Calculated properties

Crystal & Symmetry & System & Method & Remark & Result \\
\hline
wurtzite GaN & P6$_3$mc & pair made of a N-site vacancy and a Ga-site vacancy & HSE06 & - & total magnetisation (charge state +1) 1 μB; total magnetisation (charge state 0) 0 μB; total magnetisation (charge state -1) 1 μB; total magnetisation (charge state -2) 0 μB \\
Gd$_3$BiO$_7$ & P-1 & neutral Bi-site vacancy, site 1b at 0 0 0.5, Bi-rich & r2SCAN & - & E$_f$ 8.15 eV \\
Cd8Te7Se & F-43m & Te vacancy, site 4a at 0 0 0 & r2SCAN+rVV10 with HSE06 band edges & further charges may be stable & E(0/+2) - E$_{VBM}$ 0.72 eV; E$_{CBM}$ - E(0/+2) 0.67 eV \\
C & Fd-3m & Be on C's site next to a vacancy of C & HSE06 & Be_C–v_C(-3) may not be converged & binding energy E$_b$ for Fermi level at the conduction band minimum (isolated defects minus complex) 0.68 eV \\